[LAK on r2SCAN geometries] amorphous InZnO_x (In/Zn = 1/3), In atom (with a share of the trapped electrons; neighbours O at 2.18, 2.21, 2.24 and 2.30 Å; nearest metal Zn at 2.70 Å; 3.6 Å from the defect) at interstitial H (charge -1; as a hydroxyl; nearest metals Zn at 2.3 Å, Zn at 2.4 Å, Zn at 2.5 Å, Zn at 2.7 Å and Zn at 2.9 Å) (remark: such values missed their lab check, which had only other elements; a learned potential made the glass; it may ionize in a larger cell; metals trap two of the electrons, and in HSE06 such forms are almost never as stable as charge +1; includes a lasting rearrangement of the glass): quadrupole coupling C_Q of ¹¹⁵In = -127 MHz, field-gradient asymmetry η = 0.84
[DFT-r2SCAN] amorphous In-Ga-Zn oxide (In:Ga:Zn = 3:1:1), In atom (bonded to 6 O at 2.07 to 2.36 Å), defect-free, quenched sample 2 (remark: such values missed their lab check, which had only other elements; a learned potential made the glass): quadrupole coupling C_Q of ¹¹⁵In = 207 MHz, field-gradient asymmetry η = 0.57
[DFT-r2SCAN] In-Ga-Zn oxide (amorphous, 3:1:2 metal atomic ratio), In atom (bonded to 6 O; 3.42 Å from the defect) at an O vacancy (charge +2; the missing O was bonded to 3 In and 1 Zn; nearest metals Zn at 1.9 Å, In at 2.3 Å, In at 2.4 Å, In at 2.6 Å and In at 3.4 Å) (remark: such values missed their lab check, which had only other elements; a learned potential made the glass; includes a lasting rearrangement of the glass): quadrupole coupling C_Q of ¹¹⁵In = 238 MHz, field-gradient asymmetry η = 0.28
[DFT-r2SCAN] amorphous InZnO_x (In/Zn = 2/1), In atom (bonded to 6 O; 3.61 Å from the defect) at interstitial H (charge +1; as a hydroxyl; nearest metals In at 2.6 Å, Zn at 2.6 Å, In at 2.7 Å, In at 3.1 Å and In at 3.2 Å) (remark: such values missed their lab check, which had only other elements; a learned potential made the glass; includes a lasting rearrangement of the glass): quadrupole coupling C_Q of ¹¹⁵In = 149 MHz, field-gradient asymmetry η = 0.44